Computed values

At the optB86b-vdW level, Re2BeO8 (P-3m1) shows a calculated band gap E_g of 3.67 eV. According to r2SCAN, the (0 1 2) facet of Mo2Hf2KRbCs2N8 (Pca21) (remark: may be polar) has a γ_surf of 1.08 J/m². According to r2SCAN, GaInO3 (R3c) has a bulk modulus of 186 GPa. According to r2SCAN+rVV10, KGe2Si5Sb (R3m) has a net magnetization of 0.00 μ_B/atom. At the r2SCAN level, the (101) surface of Ba2SrO3 (Immm) shows a γ_surf of 0.63 J/m². According to r2SCAN, AlHg2CuS4 (I-4) has a r2SCAN phonon thermal conductivity in the a direction at 300 K from Boltzmann transport theory of 0.91 W m⁻¹ K⁻¹, a κ_L along b at 300 K (r2SCAN, phonon BTE) of 0.91 W m⁻¹ K⁻¹, a lattice contribution to the c-axis thermal conductivity at 300 K from Boltzmann transport theory at the r2SCAN level of 0.83 W m⁻¹ K⁻¹, a phonon mean free path at 50% cumulative lattice thermal conductivity at 300 K (BTE, r2SCAN) of 35.4 nm, an average lattice thermal conductivity κ_L at 300 K without isotope scattering (Boltzmann transport equation, r2SCAN) of 0.88 W m⁻¹ K⁻¹ and a 4-phonon to total scattering rate ratio for heat-carrying modes (phonon BTE, r2SCAN, 300 K) of 38.8 %. According to r2SCAN, ZrNbSe2 (P-6m2) (spin-orbit: if heavy) has a phonon-limited resistivity at 300 K along the most conductive direction (r2SCAN, with any spin-orbit correction) of 28.49 μΩ cm, a ratio of worst-direction to best-direction resistivity in r2SCAN, after any SOC correction of 1.43, a phonon contribution to the resistivity at 77 K from Ziman's formula with the r2SCAN functional and any spin-orbit coupling (SOC) correction of 6.25 μΩ cm, a r2SCAN phonon-limited temperature coefficient of resistivity α at 300 K with any correction for spin-orbit coupling of 0.356 % per K, an electron Drude lifetime τ_D at T = 300 K from r2SCAN, with spin–orbit correction if any of 8.2 fs and a plasma energy ħω_p calculated with r2SCAN, including any SOC shift of 4.09 eV. At the r2SCAN level, Dy2InGe2 (P4/mbm) (remark: 4f moments left out) shows a net magnetization of 0.00 μ_B/atom. At the HSE06 level, BiLi2SbSe4 (P21/m) shows a calculated lowest direct bandgap of 1.71 eV. At the r2SCAN level, the (2 0 1) facet of SnGaZnAs3 (C2221) shows a γ_surf of 0.76 J/m². At the HSE06 level, VSn3Zn5N9 (P21) shows a calculated lowest direct bandgap of 2.21 eV. According to HSE06, TiHfPb2O6 (R3m) has a net magnetization of 0.00 μ_B/atom. According to r2SCAN, ZrY2B6 (P6/mmm) has a net magnetization of 0.00 μ_B/atom. At the PBEsol, with HSE06's band energies level, RhCsTe2 (R-3m) (carriers: electrons) shows a HSE06 electron DOS effective mass of 0.94 m_e. According to HSE06, on the structure from r2SCAN, Li4Ta2O7 (P-1) has an electronic contribution to the relative permittivity at the HSE06 level of 3.49. According to r2SCAN, the (010) surface of TbReCo (Cmcm) has a γ_surf of 1.91 J/m².